| Compound | Symmetry | Functional | Average Bader volume per K atom [Å^3] | Average Bader volume per B atom [Å^3] | Average Bader volume per H atom [Å^3] |
|---|---|---|---|---|---|
| KB3H8 | No. 63 | DFT (r2SCAN) | 21.4 | 4.6 | 10.1 |